First-principles data

Q: What does r2SCAN+rVV10 on rev-vdW-DF2 geometries give for an ordered monolayer of the amine C10H6F17N (R-NH2 → RNH2*, R = 1H,1H,2H,2H-perfluorodecyl) on bare (110) surface of RuAl (2.28 molecules per nm², 2 per cell) (remark: this kind of calculation missed its lab check; r2SCAN+rVV10's magnetism here may be an artefact; such changes were mostly too negative)?
A: The ΔWF upon coating is -1.00 eV.

Q: What does PBEsol ΔSCF on r2SCAN+rVV10 geometries give for a surface Zr atom (bonded to 6 O, and to Cl of the adsorbate; 1.1 Å below the adsorbate-free surface's top heavy atom) beside the adsorbed product of the step O-H* + AlCl3 → O-AlCl2* + HCl on surface-hydroxylated m-ZrO2(001) (7.5 OH_br/nm²) (coverage 0.93 per nm²) (remark: its lab check passed, but had no case like this; the product may have lower forms; less sure for a transition metal in a compound)?
A: The zirconium 3d5/2 core-electron binding energy shift (ΔCEBE) from the same level in the substrate is 0.00 eV.

Q: What does HSE06 give for Hf0.5Zr0.5O2 (polar orthorhombic Pca2₁) doped with Li on 6.25% of the cation sublattice and charge-balanced by vacancies on 4.69% of O sites (stress-free, one quasi-random Hf15Zr15Li2O61 cell, single domain, axis 1 the long one and 3 along the polarization as counted from fluorite) (remark: not checked against measurements; the polar phase is strongly distorted)?
A: The elastic tensor component C11 is 278 GPa, the elastic tensor component C22 is 379 GPa, the elastic tensor component C33 is 390 GPa, the elastic tensor component C23 is 125 GPa, the elastic tensor component C13 is 86 GPa and the elastic tensor component C12 is 117 GPa.

Task: estimate the r2SCAN+rVV10//rev-vdW-DF2 result for CH3CH2OH* on PF3-precovered Ru(0001), 2.9 PF3 nm⁻² (1.02 nm² cell) (remark: the same calculation in rev-vdW-DF2 missed its lab check on clean surfaces).
Answer: chemisorption or physisorption energy (negative if bound) -1.19 eV and adsorption energy relative to that on the clean surface (positive = destabilized) -0.18 eV

Task: estimate the ωB97X-D3(BJ) result for gaseous LaEt3⁻ (doublet, anion of: triethyllanthanum).
Answer: Hirshfeld atomic charge of La 0.19 e, Hirshfeld charge q(Et) of each ethyl ligand -0.39 e, Hirshfeld spin density on La 0.91 and Hirshfeld spin population on each ethyl ligand 0.03

Task: estimate the HSE06 (relaxed in HSE06) result for interstitial H in non-crystalline In-Zn oxide of metal ratio In:Zn = 1:2 (156-atom sample no. 6, Fermi level at the conduction band minimum, against ½H2) (remark: a learned potential made the glass; the activation energy is too high, to judge by measurements).
Answer: combined formation (lowest) and long-range migration energy, E_f + E_b, in the +1 charge state 0.11 eV

Task: estimate the r2SCAN result for Bi at a Σ = 5 (001) twist boundary in fcc Cu (substituting for Cu 1.1 Å from the boundary plane, one solute atom per 0.64 nm²) (remark: this method missed its lab check).
Answer: segregation energy from substitutional solution in bulk copper (negative when the solute is bound) -0.93 eV

Task: estimate the r2SCAN+rVV10 result for the etch step (*O)3SiF + HF(g) → (*O)2SiF2 + *OH (HF breaking the Si-O back bond, with a neighbouring group of the surface as the proton's relay) on α-SiO2 (quartz) (10-10) with 7.6 vicinal Si–OH per nm² (1.31 nm² cell).
Answer: ΔZPE‡ (relative to the adsorbed state) 0.00 eV, ΔZPE (separated reactants → TS) 0.09 eV, zero-point vibrational energy (ZPVE) correction to the pre-reaction adsorption energy 0.09 eV and ZPE correction to ΔE_rxn (product relative to separated reactants) 0.10 eV

Q: What does r2SCAN give for Be on Ga's site next to Zn on Ga's site in wurtzite GaN [P63mc] (net spin 1 μB at charge +1 and 0 μB at charge 0) (remark: one charge is never the lowest (negative U); from an extrapolated curve; such values missed their lab check)?
A: The E_rel (q = +1, from the q = 0 geometry) is 0.85 eV and the dimensionless Huang–Rhys coupling constant S for the defect relaxing in charge state +1 from its charge 0 geometry is 16.

Q: What does RPBE give for diffusion of the pair of substitutional W and a vacancy on Si sites along the (110) twin boundary in MnP-type NiSi (remark: not checked against measurements)?
A: The E_segr vs the same defect in bulk NiSi (<0 = bound) is -1.65 eV.

Task: estimate the PBEsol result for the band of the symmetric N-C stretch of CH3 bonded to N (one mode per cell) at the reacting site after the step SiMe3(NMe2) → SiMe3* + NMe2* on uncovered (111) face of silver (1.2 nm² cell) (remark: not checked against measurements; the product may have lower forms).
Answer: IR intensity per cell with the field normal to the surface 11 km/mol

Q: What does r2SCAN give for P on S's site in zinc-blende ZnS [F-43m] (charge +3, atom: Zn with 3 S at 2.20 to 2.61 Å and 1 P at 2.35 Å, 2.4 Å from the defect)?
A: The Zn Bader charge q (ground state) is 0.86 e and the shift in the QTAIM atomic charge of Zn from its value in the defect-free crystal is -0.08 e.

Q: What does optB88-vdW//rev-vdW-DF2 give for the reaction Co(acac)2* → Co(CH3C(O)CC(CH3)O)(acac)* + H* on Co/Si-terminated CoSi2(110) (acac: acetylacetonate) (remark: this method puts whole depositions too far uphill)?
A: The reaction energy E_rxn, non-interacting separate adsorbates is 0.70 eV.

Task: estimate the HSE06 (partly with r2SCAN force constants) + T-matrix and Boltzmann transport result for Co on Al's site in wurtzite AlN [P63mc] (charge +1, 5 unpaired electrons, no free-carrier scattering, 1e20 defects/cm³) (remark: the same calculation in r2SCAN missed its lab check on dopants that give free carriers; the defect's scattering is probably a little low; leaves out scattering by the defect's spin or reorientation).
Answer: average rate of phonon scattering by defects at 2 THz from bond-stiffness changes alone 0.082 ns⁻¹, average rate of phonon scattering by defects at 3 THz from bond-stiffness changes alone 0.38 ns⁻¹, average rate of phonon scattering by defects at 4 THz from bond-stiffness changes alone 1.1 ns⁻¹, average rate of phonon scattering by defects at 6 THz from bond-stiffness changes alone 4.8 ns⁻¹, average rate of phonon scattering by defects at 8 THz from bond-stiffness changes alone 23 ns⁻¹ and average rate of phonon scattering by defects at 12 THz from bond-stiffness changes alone 39 ns⁻¹

Q: What does HSE06 (partly with r2SCAN force constants) + T-matrix and Boltzmann transport give for Nb on Ge's site in diamond-cubic Ge [Fd-3m] (charge +1, Nb relaxed off the site, like an interstitial beside a vacancy, no free-carrier scattering, 1e20 defects/cm³, 300 K, relaxation-time approximation) (remark: the same calculation in r2SCAN missed its lab check on dopants that give free carriers; rough, as its electronic state depends on the k-points; the force constants are rough)?
A: The frequency below which phonons carry 50% of the heat is 0.85 THz and the phonon MFP at 50% thermal conductivity accumulation is 1700 nm.

Q: What does RPBE give for O diffusion along the coincidence interface of W(001) with TiN(001) (matched at 8:9 surface cells, rotated by 45°, TiN strained by -0.2% and -0.2%) (remark: the same calculation in r2SCAN missed its lab check; an idealized interface)?
A: The activation enthalpy of diffusion in the [010] direction, including any defect formation enthalpy is 1.58 eV, the activation enthalpy of diffusion in the [-100] direction, including any defect formation enthalpy is 1.58 eV, the activation energy in the easiest direction minus the bulk value is 1.37 eV and the activation enthalpy of s·δ·D_gb relative to volume diffusion, lowest-energy direction is -2.27 eV.

Task: estimate the r2SCAN on HSE06 geometries result for a zinc–bismuth defect pair (ZnSi–BiSi) in silicon-I (charge 0, spin 1/2, about Cs symmetry, nucleus: Si with 1 Zn at 2.33 Å and 3 Si at 2.33 to 2.35 Å, 4.03 Å from the atom with the most spin, mean of 2 alike) (remark: probably depends on the cell's size; rough, as it's sensitive to the k-mesh; the isotropic part lacks core polarization).
Answer: isotropic hyperfine constant a(²⁹Si) -8.42 MHz and A_dip(²⁹Si) (A∥ = A_iso + 2A_dip) -5.00 MHz

Q: What does r2SCAN give for an extra He atom in amorphous Ta4N5 (in one cell, at the most stable site, with nearby atoms N 2.39, N 2.48, N 2.50, N 2.51, N 2.52, Ta 2.57, Ta 2.93, Ta 2.96, Ta 3.08, Ta 3.24 Å away) (remark: a learned potential made the glass)?
A: The frequency of the lowest of three localized He vibrations with the host held fixed is 280 cm^-1, the He vibrational frequency (host atoms fixed, middle of three modes) is 342 cm^-1 and the vibrational frequency ν_max of He (highest of 3 modes, fixed host) is 483 cm^-1.

Task: estimate the PBEsol result for vacancy-compensated Sr-doped Hf0.5Zr0.5O2 (monoclinic, P21/c) with 6.25% Sr on cation sites and 3.12% vacancies on O sites (clamped to the polar phase's (001) plane at +2% biaxial strain, in its own lowest orientation, one quasi-random Hf15Zr15Sr2O62 cell) (remark: not checked against measurements).
Answer: shortest pseudocubic lattice parameter 5.141 angstrom, length of the middle pseudocubic axis 5.154 angstrom and longest pseudocubic lattice parameter 5.371 angstrom

Q: What does RPBE//r2SCAN+rVV10 give for the reaction PH3(g) → PH2* + H* (dissociative adsorption; PH2 goes to the In rest atom and H to the In adatom) at an adatom and the nearest rest atom (bare In and bare In) on clean InN(0001)-2×2 with In adatoms (1.30 nm² cell) (remark: not checked against measurements; its electronic state is in doubt)?
A: The reaction energy ΔE, separated reactants → product is -0.59 eV.

Task: estimate the r2SCAN + Landauer transport result for the Mo-decorated Σ3(112)/[1-10] STGB in fcc-Rh (substituting for Rh, 5.65 solute atoms per nm²) (remark: this method missed its lab check on pure metals' clean boundaries; the solute hardly binds there; the solute's site lies off the boundary plane; may not be converged).
Answer: added area-specific resistance vs. the undoped boundary 0.15 fΩ m², area-normalized resistance 0.518 fΩ m², mean reflection coefficient for electrons 54.5 % and specific Landauer conductance (per unit area) 1.053 ×10¹⁵ S/m²

Q: What does ωB97M-V/SMD//B3LYP-D4 give for the aqueous cleavage of the Si-O bond of Si(OH)F2-OH by F⁻ with NH4⁺ (3 further explicit waters, etchant at 1 mol/L, its parts already together, associative path) (remark: this method missed its lab check)?
A: The activation free energy at 25 °C (largest rise from the reactants or any earlier minimum) is 55.5 kJ mol⁻¹ and the per-bond log10 TST rate (rate in s⁻¹) for 1 M preassociated etchant at T = 25 °C is 3.1.

Q: What does r2SCAN with half a core hole give for an O atom (neighbours In at 2.14 Å (which has 6 O), In at 2.15 Å (7 O), In at 2.19 Å (6 O), In at 2.26 Å (5 O)) in amorphous ternary oxide containing indium and zinc in a mole ratio of 5 to 1 (defect-free, quenched sample 6, 1 eV broadening, energy scale calibrated to ZnO's measured peak) (remark: not checked against measurements; a learned potential made the glass)?
A: The O K-edge absorption intensity at the top of peak 1 of 2 (as a cross section) is 1.29 Mb and the O K-edge XAS peak cross-section (peak 2 of 2) is 1.16 Mb.

Task: estimate the r2SCAN+rVV10 result for Hf0.75Zr0.25O2 (polar orthorhombic Pca2₁) doped with Y on 12.5% of the cation sublattice and charge-balanced by vacancies on 3.12% of O sites (stress-free, one quasi-random Hf21Zr7Y4O62 cell).
Answer: lattice parameter a 5.251 angstrom, lattice constant b 5.067 angstrom and unit-cell dimension along the c axis 5.116 angstrom

Q: What does r2SCAN give for an O atom (neighbours Zn at 1.99 Å (which has 4 O), Zn at 2.00 Å (5 O), Zn at 2.02 Å (5 O), In at 2.09 Å (2 O); 3.21 Å from the defect) at an O vacancy holding one H (charge 0; as H on metal; the missing O was bonded to 2 In and 2 Zn; nearest metals In at 1.6 Å, In at 2.1 Å, Zn at 2.3 Å, Zn at 3.1 Å and Zn at 3.5 Å) in amorphous 5:1:6 indium-gallium-zinc oxide (remark: not checked against measurements; a learned potential made the glass; it may ionize in a larger cell; this form is never the stable one in HSE06)?
A: The A_iso(¹⁷O) is -48.1 MHz, the smallest-magnitude principal value of the ¹⁷O hyperfine tensor is -36.3 MHz, the ¹⁷O hyperfine coupling A_yy (intermediate-magnitude principal value) is -36.6 MHz and the largest-magnitude principal value of the ¹⁷O hyperfine tensor is -71.5 MHz.

Q: What does HSE06 give for a lanthanum–carbon defect pair (LaZr–CO) in ordered Hf0.5Zr0.5O2 [Pc, #7] (polar orthorhombic phase, Hf and Zr in alternate (001) planes, charge 0, spin 1/2, on the O site with 1 Hf and 2 Zr at a mean 2.11 Å, about C1 symmetry, nucleus: La with 7 O at 2.33 to 2.97 Å and 1 C at 2.53 Å, part of the defect, 2.53 Å from the atom with the most spin) (remark: the isotropic part lacks core polarization)?
A: The smallest-magnitude principal value of the HFC tensor A(¹³⁹La) is -21.4 MHz, the principal ¹³⁹La hyperfine coupling of second-largest magnitude is -40.6 MHz and the eigenvalue of the ¹³⁹La hyperfine interaction tensor with the largest absolute value is -45.9 MHz.

Measurements on C (diamond, Fd-3m) find a work function of 4.8 eV (p-type).
Task: estimate the r2SCAN result for the (311) surface of C [Fd-3m] (18.2 Å slab, relaxed in the 1×1 cell, cut between atomic planes 0.80 Å apart).
Answer: work function φ 5.80 eV

Task: estimate the LAK on r2SCAN geometries result for GaAs (F-43m) with 6.25% of the As atoms replaced by Sn (1.4×10²¹ cm⁻³) (periodic array of neutral dopants, at the undoped r2SCAN lattice, no spin-orbit coupling) (remark: the same calculation in HSE06 missed its lab check; the mass is rough, as the band is strongly mixed).
Answer: optical effective mass of holes m*_opt 0.442 mₑ and bare free-carrier plasmon energy 2.07 eV

Task: estimate the CCSD(T)//ωB97X-D3(BJ) result for the gas-phase ion-pair formation e⁻ + GeMe2(CF3) → GeMe2⁺ + CF3⁻ + e⁻ (remark: not checked against measurements).
Answer: thermochemical threshold at 0 K 8.34 eV

Q: What does r2SCAN give for an O atom (bonded to 2 In and 2 Zn; 2.72 Å from the defect) at interstitial H (charge -1; as H on metal; nearest metals Zn at 1.5 Å, Zn at 1.8 Å, Zn at 1.9 Å, Zn at 2.9 Å and Zn at 3.4 Å) in amorphous 2:1:3 indium-gallium-zinc oxide (remark: such values missed their lab check; a learned potential made the glass; usually not the lowest form at this charge; includes a lasting rearrangement of the glass)?
A: The nuclear quadrupole coupling constant C_Q of ¹⁷O is -1.90 MHz and the asymmetry parameter of the nuclear quadrupole interaction is 0.19.

Task: estimate the harmonic transition-state theory on r2SCAN+rVV10//rev-vdW-DF2 result for the reaction Co(Me-amd)2* → Co(Me-amd)* + Me-amd* on Co(0001) (Me-amd: N,N'-dimethylacetamidinate) (remark: the same calculation in rev-vdW-DF2 missed its lab check on barriers; its magnetic state may differ from rev-vdW-DF2's; may be bound too weakly, as this method favours another spin).
Answer: log10 of the forward rate constant in s⁻¹ at 200 °C 7.6, log10 of the forward rate constant in s⁻¹ at 300 °C 8.8, log10 of the forward rate constant in s⁻¹ at 400 °C 9.6, log10 of the reverse rate constant in s⁻¹ at 300 °C, per site at unit coverages 4.6 and log10 of the reactive sticking probability at 300 °C 0.0

Q: What does optB88-vdW on rev-vdW-DF2 geometries give for an ordered monolayer of the phosphonic acid C12H27O3P (R-PO(OH)2 → RPO3* + H2, R = dodecyl) on bare NiAl(110) (3.46 molecules per nm², 2 per cell) (remark: not checked against measurements; noisy by about 0.05 eV)?
A: The work function Φ of the uncoated substrate is 4.90 eV.